Within r2SCAN+rVV10, an m-HfO2 (011) slab in vacuum (P21/c, 6 cation layers) (adsorbate-free) (remark: not checked against measurements) is found to have an average net cation charge from Bader analysis in cation layer 1 from the surface, mean of both surfaces of 2.58 e, an average net cation charge from Bader analysis in cation layer 2 from the surface, mean of both surfaces of 2.64 e and an average net cation charge from Bader analysis in cation layer 3 from the surface, mean of both surfaces of 2.65 e. Within r2SCAN+rVV10, a freestanding Hf0.5Zr0.5O2 membrane with (210) faces and 12 cation layers, derived from the antipolar orthorhombic Pbca polymorph (clean slab, Hf and Zr on alternating planes, indexed to a 10.0 × 5.2 × 5.1 Å bulk cell) (remark: not checked against measurements) is found to have a layer-averaged cation Bader charge (cation layer 1, numbered from the side with the higher vacuum level) of 2.58 e, a layer-averaged cation Bader charge (cation layer 2, numbered from the side with the higher vacuum level) of 2.66 e, a layer-averaged cation Bader charge (cation layer 3, numbered from the side with the higher vacuum level) of 2.67 e, a layer-averaged cation Bader charge (cation layer 4, numbered from the side with the higher vacuum level) of 2.67 e, a layer-averaged cation Bader charge (cation layer 5, numbered from the side with the higher vacuum level) of 2.67 e and a layer-averaged cation Bader charge (cation layer 6, numbered from the side with the higher vacuum level) of 2.67 e. Within r2SCAN+rVV10, a t-ZrO2 (101) slab in vacuum (P42/nmc, 8 cation layers) (Miller indices referred to a 3.6 × 3.6 × 5.2 Å cell, 4 H2O adsorbed per 45 Å² surface cell on each side) (remark: not checked against measurements) is found to have an average net cation charge from Bader analysis in cation layer 1 from the surface, mean of both surfaces of 2.69 e, an average net cation charge from Bader analysis in cation layer 2 from the surface, mean of both surfaces of 2.69 e, an average net cation charge from Bader analysis in cation layer 3 from the surface, mean of both surfaces of 2.69 e and an average net cation charge from Bader analysis in cation layer 4 from the surface, mean of both surfaces of 2.69 e. a freestanding anatase (I41/amd) TiO2 (112) slab with 6 cation layers (ε∥ = +2% (biaxial), no surface passivation) was studied in r2SCAN+rVV10 (remark: not checked against measurements), where its average net cation charge from Bader analysis in cation layer 1 from the surface, mean of both surfaces equals 2.25 e, its average net cation charge from Bader analysis in cation layer 2 from the surface, mean of both surfaces equals 2.36 e and its average net cation charge from Bader analysis in cation layer 3 from the surface, mean of both surfaces equals 2.36 e.